[PBEsol] (0001) surface of β-Si3N4 bearing 6.0 NH2 and 6.0 NH per square nanometer, band of the N-H stretch of weakly hydrogen-bonded NH bonded to two Si (one mode per cell) at the reacting site before the step N-H* + N-HfCl3* → (N)2HfCl2* + HCl (earlier: HfCl4 binds at N-H and loses Cl as HCl), 1.5 nm² cell (remark: such values missed their lab check in r2SCAN+rVV10): ω_harm = 3383 cm⁻¹
[rev-vdW-DF2] the reaction O2* → 2 O* on Ir(111) precovered with 1.9 hfac per nm², 1.61 nm² cell, hfac: hexafluoroacetylacetonate (remark: this method missed its lab check on clean surfaces' barriers): activation energy from the adsorbed reactant = 0.04 eV, Ea of the reverse step, with the products adsorbed apart as the reference = 2.36 eV
[PBEsol on HSE06 geometries] corundum (Al2O3), carbon–magnesium complex (CO–MgAl), charge 0, spin 1/2, about C1 symmetry, nucleus: O with 3 Al at 1.82 to 2.06 Å and 1 Mg at 2.05 Å, 2.54 Å from the atom with the most spin: isotropic hyperfine interaction with the oxygen-17 nucleus = -24.4 MHz, anisotropic ¹⁷O hyperfine coupling constant b (A∥ = a + 2b) = -10.4 MHz, e²qQ/h for ¹⁷O = 2.16 MHz, N↑ − N↓ in the atom's Voronoi cell = 0.066 electrons
[TASK] P on Si's site near the interface of nitrided SiO2 on the polar faces of 4H-SiC, 0.7 Å into the 4H-SiC from interface 1, the Si face, (0001), of 4H-SiC against nitrided SiO2 (remark: one site in one model; the same calculation in HSE06 missed its lab check): ε(+1/-1) − E_VBM, 4H-SiC = 2.86 eV